asymmetric Σ3 (11 11 -7)/(-1 -1 17) tilt boundary about [1-10] in face-centred cubic aluminum / r²SCAN (remark: not checked against measurements; a lower structure may exist) / work of separation to the crystal's plain, relaxed faces: 1.62 J/m²
InN (indium nitride) (space group P63mc), selenium on the nitrogen site at the (10-10) inversion domain boundary (IDB*), defect charge of +1 / HSE06 on r²SCAN geometries (remark: not checked against measurements) / segregation energy (on the site nearest the fault plane, negative if bound): 0.032 eV / segregation energy (on the lowest site near the fault, negative if bound): -0.057 eV